Relaxed structures from a DFT study of interstitial B at the Si core of the Frank partial of vacancy type in SiC (P63mc)

They can include metastable forms and reference structures, such as a clean host or a free molecule. Learned potentials proposed many of the starting structures, and made any amorphous part.

The defect in the dipole's cell (BC360Si360, charge -1), relaxed in r2SCAN:
721
Lattice="15.9459 -19.0004 0.0069 16.0182 19.0004 0.1043 0 0 12.3107" pbc="T T T"
Si 21.266 -10.887 0.048
C 15.937 -9.073 0.034
Si 14.179 -8.364 0.027
Si 19.474 -8.436 0.05
C 14.196 -6.486 0.048
C 21.253 -9 0.056
Si 24.8 -8.042 0.074
C 19.481 -6.549 0.067
C 24.802 -6.173 0.077
Si 15.983 -5.929 0.062
Si 21.236 -5.867 0.072
C 16.031 -4.059 0.09
C 21.253 -4.004 0.085
C 10.71 -3.706 0.063
Si 17.796 -3.436 0.09
Si 12.55 -3.335 0.092
Si 22.992 -3.316 0.08
C 17.871 -1.565 0.109
C 23.155 -1.43 0.086
Si 16.133 -0.934 0.127
Si 21.359 -0.903 0.1
C 16.118 0.93 0.141
C 21.263 0.924 0.1
Si 19.534 1.55 0.109
C 8.988 2.863 0.117
C 14.292 3.41 0.141
C 19.485 3.424 0.1
Si 10.733 3.745 0.145
Si 16.032 4.056 0.121
C 10.689 5.604 0.111
Si 7.119 5.745 0.068
C 16.011 5.93 0.104
Si 12.459 6.374 0.109
Si 17.774 6.57 0.093
C 7.128 7.652 0.069
C 12.47 8.253 0.094
C 17.77 8.464 0.083
Si 10.662 8.681 0.088
Si 15.994 9.077 0.086
C 10.665 10.562 0.075
C 12.69 -1.51 0.166
Si 10.98 -0.87 0.222
Si 14.387 1.55 0.176
C 11.041 0.919 0.278
Si 9.222 1.022 0.391
Si 6.355 0.23 1.229
C 7.999 -3.318 1.41
Si 4.458 -2.306 1.431
C 4.494 -0.358 1.36
C 16.785 -16.754 1.494
C 18.62 -14.201 1.531
C 13.236 -14.036 1.522
Si 15.032 -13.489 1.528
C 9.735 -11.092 1.529
Si 13.287 -10.822 1.546
C 7.946 -8.385 1.509
Si 11.515 -8.146 1.545
C 6.166 -5.674 1.484
Si 7.971 -5.224 1.468
C 2.63 -2.902 1.464
Si 0.79 0.323 1.459
C 25.306 0.43 1.468
C 6.35 2.284 1.484
Si 2.664 2.876 1.484
Si 20.407 -13.52 1.554
C 15.044 -11.569 1.551
C 20.403 -11.59 1.579
Si 18.609 -10.998 1.567
C 18.599 -9.098 1.583
C 13.267 -8.928 1.56
C 23.925 -8.75 1.61
Si 16.83 -8.457 1.579
Si 22.119 -8.308 1.6
C 16.845 -6.568 1.599
C 22.118 -6.441 1.611
C 11.52 -6.263 1.559
Si 18.611 -5.936 1.607
Si 13.34 -5.831 1.589
Si 23.866 -5.715 1.614
C 18.647 -4.065 1.626
C 13.398 -3.982 1.627
C 23.844 -3.897 1.62
Si 15.183 -3.417 1.633
Si 20.398 -3.403 1.624
Si 9.818 -3.011 1.605
Si 25.495 -2.977 1.615
C 29.112 -2.934 1.61
C 20.49 -1.545 1.636
Si 24.233 -1.104 1.604
Si 18.731 -0.933 1.646
C 30.899 -0.307 1.593
Si 27.195 0.531 1.585
Si 22.097 1.555 1.638
C 27.372 2.52 1.604
Si 29.188 3.025 1.608
Si 8.038 3.306 1.631
C 22.063 3.409 1.617
Si 23.857 3.849 1.565
Si 18.642 4.055 1.643
C 8.03 5.216 1.619
C 23.926 5.684 1.596
C 18.642 5.932 1.633
Si 25.755 6.007 1.621
Si 9.778 6.096 1.643
Si 15.128 6.536 1.642
Si 20.419 6.506 1.623
C 9.799 7.98 1.629
Si 7.983 8.373 1.61
C 15.124 8.423 1.628
C 20.42 8.391 1.618
Si 23.995 8.723 1.619
Si 13.331 8.941 1.63
Si 18.658 9.075 1.62
C 13.32 10.841 1.617
C 18.643 10.976 1.61
Si 11.511 11.3 1.614
Si 22.203 11.415 1.607
Si 16.86 11.632 1.611
C 11.496 13.216 1.61
C 16.843 13.555 1.601
Si 13.218 14.09 1.607
Si 18.64 14.173 1.59
Si 14.974 16.755 1.591
C 15.276 -1.553 1.667
Si 13.55 -0.915 1.701
C 13.564 0.927 1.727
C 18.681 0.931 1.654
Si 16.951 1.562 1.673
C 11.678 3.321 1.694
C 16.892 3.44 1.661
Si 13.41 3.989 1.678
C 13.372 5.841 1.651
C 9.95 -1.179 1.791
Si 11.827 1.506 1.79
C 8.764 -0.07 2.04
C 7.284 -0.562 2.611
Si 24.244 1.414 2.568
Si 7.181 -2.511 2.905
Si 3.566 0.304 2.934
C 14.038 -16.695 3.041
Si 15.871 -16.101 3.039
Si 8.848 -7.85 3.048
C 8.834 -5.949 3.025
Si 5.314 -4.948 3.016
C 5.347 -3.003 2.979
C 1.722 -0.326 2.983
C 3.588 2.236 3.013
Si 5.404 2.906 3.033
C 15.914 -14.175 3.063
Si 17.713 -13.558 3.073
Si 12.379 -13.301 3.064
C 17.718 -11.639 3.099
C 12.385 -11.384 3.081
Si 15.943 -10.971 3.095
Si 21.265 -10.887 3.126
Si 10.638 -10.57 3.072
C 15.936 -9.075 3.111
C 21.253 -8.999 3.134
C 10.602 -8.676 3.078
Si 14.179 -8.365 3.104
Si 19.474 -8.436 3.127
C 14.197 -6.487 3.125
C 19.481 -6.549 3.144
Si 15.983 -5.929 3.14
Si 10.662 -5.571 3.097
C 10.71 -3.707 3.141
Si 28.158 -2.327 3.148
C 28.044 -0.275 3.146
Si 29.955 0.352 3.136
C 24.687 3.144 3.072
Si 26.529 3.314 3.132
C 5.385 4.87 3.085
Si 7.119 5.745 3.146
C 7.128 7.652 3.146
C 21.305 10.846 3.147
Si 19.54 11.585 3.146
C 14.148 13.493 3.146
C 19.53 13.506 3.131
Si 15.93 14.187 3.139
C 15.906 16.116 3.128
Si 17.729 16.75 3.108
Si 24.799 -8.042 3.152
C 24.799 -6.172 3.155
Si 21.236 -5.867 3.15
Si 26.52 -5.268 3.156
C 16.031 -4.059 3.167
C 21.251 -4.003 3.163
Si 17.796 -3.436 3.167
Si 12.55 -3.335 3.17
Si 22.989 -3.323 3.158
C 26.489 -3.334 3.157
C 17.872 -1.564 3.186
C 12.691 -1.51 3.244
C 23.155 -1.425 3.163
Si 16.133 -0.934 3.205
Si 21.35 -0.905 3.171
C 16.117 0.931 3.22
C 21.23 0.926 3.185
Si 19.509 1.552 3.197
C 8.988 2.863 3.195
C 14.292 3.41 3.219
C 19.484 3.425 3.187
Si 10.734 3.745 3.223
Si 21.244 3.991 3.173
Si 16.033 4.056 3.201
C 26.602 5.245 3.161
C 10.689 5.604 3.188
C 16.011 5.93 3.182
C 21.276 5.854 3.17
Si 23.077 6.324 3.158
Si 12.459 6.374 3.187
Si 17.774 6.569 3.173
C 23.079 8.203 3.159
C 12.469 8.253 3.172
C 17.77 8.463 3.161
Si 10.661 8.681 3.166
Si 21.323 8.953 3.157
Si 15.994 9.077 3.164
C 10.664 10.562 3.153
C 15.975 10.981 3.153
Si 14.176 11.553 3.154
Si 10.981 -0.87 3.299
Si 14.386 1.55 3.254
C 11.042 0.919 3.356
Si 9.222 1.022 3.469
Si 6.355 0.23 4.306
C 4.494 -0.358 4.437
B 23.997 0.893 4.376
Si 7.971 -5.225 4.545
C 7.999 -3.318 4.488
C 2.63 -2.903 4.541
Si 4.458 -2.306 4.508
Si 0.788 0.322 4.534
C 16.784 -16.754 4.57
C 18.619 -14.202 4.607
C 13.23 -14.043 4.6
Si 15.029 -13.493 4.606
Si 20.407 -13.52 4.631
C 15.042 -11.572 4.628
C 9.731 -11.103 4.607
Si 18.608 -10.998 4.644
Si 13.286 -10.823 4.623
C 13.267 -8.93 4.637
C 7.947 -8.387 4.587
Si 11.515 -8.146 4.622
C 11.52 -6.264 4.636
C 6.166 -5.675 4.561
C 6.35 2.284 4.562
Si 2.664 2.876 4.561
C 20.403 -11.591 4.656
C 18.599 -9.099 4.66
C 23.925 -8.751 4.688
Si 16.83 -8.457 4.656
Si 22.119 -8.308 4.678
C 16.844 -6.568 4.676
C 22.117 -6.44 4.689
Si 18.61 -5.937 4.685
Si 13.34 -5.831 4.666
Si 23.866 -5.713 4.695
C 18.646 -4.065 4.703
C 13.398 -3.982 4.705
C 23.84 -3.889 4.704
Si 15.183 -3.417 4.71
Si 20.397 -3.405 4.705
Si 9.818 -3.011 4.683
Si 25.502 -2.989 4.698
C 29.11 -2.934 4.686
C 15.276 -1.553 4.745
C 20.489 -1.545 4.715
Si 18.728 -0.935 4.727
C 30.896 -0.308 4.667
Si 27.164 0.52 4.707
C 18.675 0.928 4.74
Si 22.101 1.471 4.741
C 27.342 2.511 4.683
Si 29.173 3.016 4.687
Si 8.038 3.306 4.709
C 22.096 3.332 4.707
C 16.892 3.439 4.741
Si 23.885 3.755 4.687
Si 18.641 4.054 4.729
C 8.03 5.216 4.696
C 23.936 5.62 4.693
C 13.372 5.841 4.729
C 18.641 5.931 4.714
Si 25.754 5.992 4.702
Si 9.778 6.096 4.72
Si 15.128 6.536 4.72
Si 20.419 6.504 4.708
C 9.798 7.98 4.707
Si 7.983 8.372 4.688
C 15.124 8.422 4.706
C 20.419 8.39 4.697
Si 23.996 8.72 4.698
Si 13.331 8.941 4.707
Si 18.658 9.075 4.698
C 13.32 10.841 4.695
C 18.643 10.975 4.687
Si 11.511 11.299 4.692
Si 22.204 11.413 4.685
Si 16.86 11.632 4.689
C 11.496 13.214 4.688
C 16.843 13.554 4.678
Si 13.218 14.09 4.685
Si 18.64 14.172 4.667
Si 14.972 16.755 4.667
Si 24.155 -1.164 4.781
Si 13.55 -0.915 4.779
C 13.564 0.927 4.806
Si 16.947 1.561 4.756
C 11.678 3.321 4.772
Si 13.41 3.989 4.756
C 9.95 -1.179 4.869
Si 11.827 1.506 4.868
C 25.279 0.373 4.994
C 8.764 -0.07 5.118
C 7.283 -0.562 5.689
Si 7.181 -2.511 5.982
Si 3.566 0.304 6.011
C 14.041 -16.694 6.117
Si 15.871 -16.1 6.114
C 15.916 -14.174 6.14
Si 17.713 -13.558 6.15
Si 12.382 -13.3 6.143
Si 10.638 -10.571 6.148
Si 8.848 -7.85 6.124
C 8.834 -5.949 6.102
Si 5.314 -4.948 6.094
C 5.347 -3.003 6.056
C 1.723 -0.326 6.058
C 3.588 2.236 6.09
Si 5.404 2.906 6.11
C 17.719 -11.638 6.177
C 12.386 -11.383 6.159
Si 15.943 -10.971 6.171
Si 21.265 -10.887 6.203
C 15.937 -9.074 6.188
C 21.253 -9 6.211
C 10.602 -8.677 6.154
Si 14.179 -8.365 6.181
Si 19.473 -8.437 6.205
Si 24.799 -8.043 6.229
C 19.479 -6.552 6.222
C 14.196 -6.487 6.202
C 24.801 -6.173 6.232
Si 15.982 -5.929 6.217
Si 21.233 -5.871 6.23
Si 10.662 -5.571 6.174
Si 26.521 -5.265 6.235
C 16.03 -4.06 6.245
C 21.244 -4.011 6.244
C 10.71 -3.707 6.218
Si 17.795 -3.437 6.246
Si 12.55 -3.335 6.247
C 26.492 -3.332 6.236
Si 28.163 -2.325 6.229
C 28.075 -0.272 6.23
Si 29.962 0.352 6.214
Si 26.541 3.316 6.238
C 5.385 4.87 6.162
C 26.605 5.245 6.241
Si 7.119 5.745 6.223
C 21.281 5.839 6.241
Si 23.082 6.316 6.234
C 7.128 7.652 6.224
C 23.079 8.198 6.234
C 12.469 8.253 6.249
C 17.769 8.463 6.239
Si 10.661 8.681 6.244
Si 21.325 8.951 6.234
Si 15.993 9.077 6.242
C 10.664 10.562 6.231
C 21.306 10.845 6.225
C 15.975 10.981 6.23
Si 14.176 11.553 6.231
Si 19.541 11.584 6.224
C 14.149 13.493 6.223
C 19.53 13.506 6.209
Si 15.93 14.187 6.216
C 15.906 16.116 6.204
Si 17.729 16.75 6.184
Si 22.98 -3.336 6.262
C 17.87 -1.566 6.266
C 12.691 -1.51 6.321
C 23.12 -1.46 6.295
Si 16.132 -0.934 6.283
Si 21.336 -0.918 6.269
C 16.116 0.93 6.301
C 21.243 0.91 6.281
Si 14.385 1.55 6.333
Si 19.525 1.545 6.28
C 8.988 2.863 6.272
C 24.708 3.079 6.253
C 14.291 3.41 6.298
C 19.494 3.419 6.264
Si 10.733 3.745 6.3
Si 21.262 3.969 6.258
Si 16.032 4.056 6.28
C 10.689 5.604 6.266
C 16.01 5.93 6.261
Si 12.459 6.374 6.265
Si 17.773 6.569 6.252
Si 10.981 -0.87 6.377
C 11.041 0.919 6.433
Si 9.222 1.022 6.546
Si 24.485 1.244 6.499
Si 6.355 0.23 7.383
C 4.494 -0.357 7.514
C 16.786 -16.753 7.646
C 6.166 -5.674 7.639
Si 7.971 -5.224 7.622
C 7.999 -3.317 7.565
C 2.63 -2.902 7.618
Si 4.458 -2.306 7.586
Si 0.793 0.323 7.611
C 6.35 2.284 7.639
Si 2.665 2.877 7.638
C 18.62 -14.201 7.685
C 13.24 -14.034 7.678
Si 15.034 -13.488 7.684
Si 20.407 -13.52 7.709
C 15.046 -11.568 7.706
C 20.403 -11.59 7.734
C 9.735 -11.095 7.685
Si 18.609 -10.998 7.722
Si 13.289 -10.82 7.7
C 18.599 -9.099 7.738
C 13.268 -8.928 7.713
Si 16.83 -8.458 7.733
C 7.947 -8.386 7.663
Si 11.515 -8.146 7.698
C 11.52 -6.263 7.713
Si 13.34 -5.831 7.743
C 30.908 -0.307 7.743
Si 18.64 14.173 7.745
Si 14.977 16.755 7.745
C 23.926 -8.751 7.766
Si 22.119 -8.309 7.756
C 16.843 -6.569 7.754
C 22.118 -6.443 7.767
Si 18.609 -5.938 7.763
Si 23.868 -5.718 7.776
C 18.642 -4.068 7.782
C 13.398 -3.982 7.782
C 23.848 -3.906 7.785
Si 15.183 -3.417 7.788
Si 20.392 -3.407 7.786
Si 9.818 -3.011 7.76
Si 25.488 -2.965 7.777
C 29.116 -2.936 7.763
C 15.276 -1.554 7.824
C 20.477 -1.552 7.803
Si 24.224 -1.08 7.815
Si 18.726 -0.936 7.809
Si 27.216 0.524 7.798
C 18.681 0.926 7.817
Si 22.23 1.479 7.796
Si 16.954 1.561 7.833
C 27.382 2.523 7.771
Si 29.192 3.027 7.768
Si 8.038 3.306 7.786
C 11.677 3.321 7.85
C 22.109 3.348 7.791
C 16.894 3.439 7.817
Si 23.891 3.801 7.788
Si 13.409 3.989 7.833
Si 18.647 4.05 7.804
C 8.03 5.216 7.774
C 23.939 5.652 7.776
C 13.371 5.841 7.806
C 18.642 5.929 7.789
Si 25.76 6.004 7.782
Si 9.778 6.096 7.798
Si 15.126 6.536 7.797
Si 20.422 6.498 7.781
C 9.799 7.979 7.784
Si 7.983 8.372 7.765
C 15.124 8.423 7.783
C 20.42 8.386 7.772
Si 23.996 8.721 7.773
Si 13.33 8.941 7.785
Si 18.658 9.074 7.775
C 13.32 10.841 7.772
C 18.643 10.975 7.765
Si 11.511 11.3 7.77
Si 22.204 11.415 7.761
Si 16.86 11.632 7.766
C 11.497 13.216 7.766
C 16.843 13.555 7.755
Si 13.219 14.091 7.762
C 9.95 -1.179 7.946
Si 13.55 -0.915 7.857
C 25.338 0.438 7.911
C 13.564 0.926 7.884
Si 11.827 1.506 7.946
C 8.764 -0.07 8.195
C 7.283 -0.562 8.766
C 5.347 -3.003 9.134
Si 7.181 -2.511 9.06
C 1.725 -0.325 9.136
Si 3.567 0.305 9.089
C 14.054 -16.691 9.197
Si 15.878 -16.098 9.194
C 15.919 -14.171 9.218
Si 17.715 -13.556 9.228
Si 12.389 -13.291 9.22
C 12.391 -11.376 9.237
Si 15.945 -10.969 9.249
Si 10.641 -10.566 9.226
C 10.603 -8.673 9.232
Si 8.849 -7.847 9.201
C 8.834 -5.947 9.179
Si 5.314 -4.947 9.171
C 3.589 2.237 9.168
Si 5.405 2.907 9.188
C 5.385 4.87 9.24
C 17.72 -11.637 9.255
Si 21.266 -10.887 9.281
C 15.937 -9.073 9.267
C 21.253 -9 9.289
Si 14.179 -8.365 9.259
Si 19.474 -8.436 9.283
Si 24.801 -8.043 9.308
C 14.196 -6.487 9.28
C 19.481 -6.55 9.3
C 24.804 -6.176 9.312
Si 15.982 -5.929 9.295
Si 21.236 -5.867 9.307
Si 10.662 -5.571 9.251
Si 26.522 -5.259 9.312
C 16.029 -4.06 9.323
C 21.252 -4.006 9.32
C 10.71 -3.706 9.296
Si 17.794 -3.437 9.325
Si 12.55 -3.335 9.325
Si 22.991 -3.318 9.321
C 26.497 -3.33 9.312
Si 28.171 -2.326 9.305
C 17.867 -1.566 9.346
C 23.15 -1.433 9.332
Si 21.353 -0.905 9.335
C 28.121 -0.273 9.307
Si 29.982 0.352 9.292
C 21.272 0.913 9.342
Si 19.547 1.541 9.348
C 24.73 3.117 9.316
Si 26.553 3.331 9.311
C 19.495 3.418 9.339
Si 21.262 3.968 9.328
C 26.616 5.262 9.318
C 10.689 5.603 9.344
Si 7.119 5.744 9.301
C 21.28 5.843 9.318
C 16.01 5.93 9.337
Si 23.077 6.331 9.311
Si 12.459 6.374 9.342
Si 17.772 6.569 9.326
C 7.128 7.651 9.301
C 23.077 8.209 9.312
C 12.47 8.252 9.327
C 17.769 8.463 9.315
Si 10.662 8.68 9.322
Si 21.323 8.956 9.309
Si 15.993 9.078 9.319
C 10.665 10.561 9.308
C 21.305 10.848 9.301
C 15.975 10.981 9.308
Si 14.176 11.553 9.309
Si 19.54 11.586 9.301
C 14.149 13.493 9.301
C 19.529 13.507 9.286
Si 15.93 14.188 9.294
C 15.908 16.116 9.282
Si 17.73 16.751 9.262
C 12.691 -1.51 9.399
Si 16.131 -0.935 9.362
C 16.118 0.93 9.377
Si 24.471 1.269 9.367
Si 14.387 1.55 9.41
C 8.988 2.863 9.35
C 14.291 3.41 9.374
Si 10.733 3.745 9.378
Si 16.032 4.056 9.355
Si 10.981 -0.87 9.455
C 11.041 0.918 9.511
Si 9.222 1.022 9.624
Si 6.355 0.23 10.461
C 7.999 -3.317 10.643
C 4.494 -0.357 10.593
C 16.79 -16.753 10.726
C 7.947 -8.38 10.74
C 6.166 -5.673 10.716
Si 7.971 -5.224 10.7
C 2.63 -2.902 10.697
Si 4.458 -2.306 10.664
Si 0.796 0.323 10.691
C 6.35 2.284 10.717
Si 2.666 2.877 10.717
C 18.621 -14.201 10.763
C 13.242 -14.031 10.756
Si 15.036 -13.486 10.762
Si 20.408 -13.519 10.787
C 15.047 -11.567 10.784
C 20.403 -11.59 10.812
C 9.735 -11.089 10.762
Si 18.609 -10.997 10.8
Si 13.29 -10.819 10.779
C 18.599 -9.098 10.816
C 13.268 -8.926 10.793
C 23.926 -8.751 10.844
Si 16.83 -8.457 10.811
Si 22.119 -8.308 10.833
Si 11.515 -8.145 10.777
C 16.844 -6.568 10.832
C 22.119 -6.442 10.844
C 11.52 -6.262 10.791
Si 18.611 -5.937 10.84
Si 13.34 -5.831 10.821
Si 23.868 -5.712 10.849
Si 9.818 -3.011 10.838
C 29.118 -2.936 10.843
C 30.914 -0.307 10.825
C 25.352 0.44 10.81
Si 27.225 0.528 10.831
C 27.385 2.53 10.844
Si 29.196 3.03 10.844
Si 23.889 3.811 10.837
C 23.937 5.662 10.847
Si 7.983 8.372 10.843
C 20.417 8.394 10.847
Si 23.996 8.729 10.849
C 18.642 10.977 10.842
Si 11.512 11.3 10.846
Si 22.203 11.416 10.839
Si 16.859 11.633 10.844
C 11.498 13.215 10.843
C 16.843 13.555 10.834
Si 13.22 14.09 10.84
Si 18.64 14.174 10.823
Si 14.978 16.756 10.824
C 18.646 -4.065 10.859
C 13.398 -3.982 10.86
C 23.847 -3.896 10.855
Si 15.183 -3.417 10.866
Si 20.398 -3.402 10.86
Si 25.492 -2.962 10.851
C 15.275 -1.554 10.901
C 20.489 -1.545 10.875
Si 24.232 -1.073 10.853
Si 13.55 -0.915 10.935
Si 18.734 -0.935 10.881
C 18.688 0.927 10.889
Si 22.257 1.482 10.879
Si 16.958 1.561 10.907
Si 8.038 3.306 10.864
C 11.678 3.321 10.927
C 16.892 3.439 10.892
C 22.108 3.353 10.864
Si 13.41 3.989 10.911
Si 18.641 4.052 10.873
C 8.03 5.216 10.852
C 13.372 5.841 10.884
C 18.64 5.932 10.864
Si 25.76 6.01 10.855
Si 9.778 6.096 10.876
Si 15.127 6.536 10.875
Si 20.416 6.509 10.85
C 9.799 7.979 10.862
C 15.124 8.423 10.861
Si 13.331 8.941 10.863
Si 18.656 9.077 10.851
C 13.32 10.841 10.85
C 9.95 -1.179 11.024
C 13.564 0.927 10.961
Si 11.827 1.506 11.023
C 8.764 -0.07 11.273
C 7.283 -0.562 11.844
Si 7.181 -2.511 12.138
Si 5.314 -4.948 12.249
C 5.347 -3.003 12.212
C 1.724 -0.325 12.217
Si 3.567 0.305 12.168
Si 24.488 1.258 12.221
C 3.589 2.237 12.246
C 14.051 -16.691 12.274
Si 15.877 -16.098 12.271
C 15.918 -14.172 12.297
Si 17.715 -13.557 12.306
Si 12.386 -13.294 12.296
C 17.72 -11.637 12.333
C 12.389 -11.378 12.313
Si 15.944 -10.969 12.328
Si 10.64 -10.565 12.304
C 10.602 -8.673 12.311
Si 8.848 -7.848 12.28
C 8.833 -5.948 12.258
Si 10.662 -5.571 12.33
Si 5.405 2.907 12.266
C 5.385 4.87 12.318
Si 17.73 16.75 12.341
Si 26.522 -5.262 12.387
C 26.496 -3.334 12.388
Si 28.167 -2.326 12.381
C 28.097 -0.271 12.375
Si 29.973 0.353 12.367
C 24.71 3.107 12.369
Si 26.546 3.329 12.38
Si 21.241 3.997 12.383
C 26.608 5.257 12.394
C 21.273 5.862 12.386
Si 23.071 6.349 12.376
C 23.075 8.22 12.385
Si 21.32 8.959 12.386
C 21.303 10.85 12.379
C 15.975 10.981 12.386
Si 14.176 11.553 12.387
Si 19.539 11.587 12.379
C 14.149 13.493 12.38
C 19.529 13.508 12.364
Si 15.93 14.188 12.372
C 15.907 16.116 12.362
